First-principles data

According to PET-OMAD-S (machine-learned potential), a (0 1 0)-oriented surface of Al2Ga3As4Sb (space group Cm, monoclinic) (film 8.2 angstroms in thickness) has a surface energy of 0.64 J/m². According to r2SCAN meta-GGA, VNb3N5 (space group Cm, monoclinic) has a formation energy of -1.24 eV per atom. According to r2SCAN meta-GGA, Ba substituting for Ca (site 2 of 3) in SrCa3Hf4O12 (space group Pm) (1 in 6) has a substitution energy of 0.62 eV. At the DFT-LDA level, a (1 0 0)-oriented surface of Pd3Se2 (space group Cmcm, orthorhombic) (film 3.6 angstroms in thickness) (remark: doubtful: it includes the strain energy of another functional's geometry) shows a surface energy of 0.47 J/m². At the r2SCAN meta-GGA level, a (11-20)-oriented surface of Cu5Ni (space group P-3m1, trigonal) (film 5.0 angstroms in thickness) shows a mean distance to the nearest neighbour of 2.419 Å, a distance between the film's outermost nuclei of 3.615 Å and a shortest distance between two atoms of 2.339 Å. According to optPBE-vdW, a (1 1 0)-oriented surface of InCuAg4 (space group P4/mmm, tetragonal) (film 8.4 angstroms in thickness) has a work function of 4.48 eV. According to PBEsol+DMFT, a (1 0 0)-oriented surface of Ir2FeW (space group I4/mmm, tetragonal) (film 5.7 angstroms in thickness) has a largest lasting moment of a d shell in the paramagnet of 2.460 μB and a largest instantaneous moment of a d shell of 2.706 μB. According to r²SCAN+rVV10, a (1 1 0)-oriented surface of CoSrTeO5 (space group C2/c, monoclinic) (film 10.4 angstroms in thickness) has a net magnetic moment of 0.38 μB per atom.